Computed values

With DD-r²SCANH, we obtain for Cs2Li2TiO4 (space group P-1) a computed largest eigenvalue gap in the neighborhood of the Fermi level of 7.227 eV and a computed energy gap between occupied and unoccupied states of 7.227 eV.

Calculations on the (100) surface of TiNbSi4 (space group C2/m) (20.4 Å film) with DFT (PBEsol) yield a WF of 4.39 eV.

Calculations on a (100)-oriented marcasite-type NiSe2 surface (film 9.7 angstroms in thickness) with MS-PBEl yield a mean density of states in a window of roughly ±0.2 eV centred on EF of 0.739 states/eV per atom.

With DFT (r2SCAN), we obtain for Zr4CS (space group P2/m) a compression modulus of 125 GPa.

With DFT (PBEsol), we obtain for the neutral Al vacancy (VAl) (next to 1 As and 3 P) in In2Al2P3As (space group Cm) (32-atom host supercell, chemical potentials taken from the elemental phases) a defect formation energy of 3.10 eV.

Calculations on a (11-20)-oriented HgZn2S3 surface (space group P3m1) (film 3.9 angstroms in thickness) with DFT (r2SCAN) yield a computed smallest valence-to-conduction band gap at the same k-point of 2.431 eV.

Calculations on a (101)-oriented BaIn2Te4 surface (space group P4/nbm) (film 5.4 angstroms in thickness) with r²SCAN+D4 yield a surface energy of 0.31 J/m².

With HSE06+D3, we obtain for a two-dimensional (2D) nanosheet of SnPt3S8 (space group P2/m) (2-layer) a CBM depth below vacuum of 4.52 eV.

Calculations on Co substituting for Ag in NaAgO (space group Cmme) (1 in 8) with r²SCAN+rVV10 yield a total magnetic moment per cell of 2 Bohr magnetons and a largest local magnetic moment (spin contribution) of 1.806 Bohr magnetons.

Calculations on La4As3N (space group Pm-3m) with LAK (remark: doubtful: it includes the strain energy of another functional's geometry) yield an E_f of -1.45 eV per atom.

Calculations on Fe2Al (space group P-3m1) with MEAM (force field) yield a compression modulus of 135 GPa.

With DFT (LDA), we obtain for a (11-20)-oriented Rb3OI surface (space group P63/mmc) (film 7.7 angstroms in thickness) a computed band gap of 1.10 eV.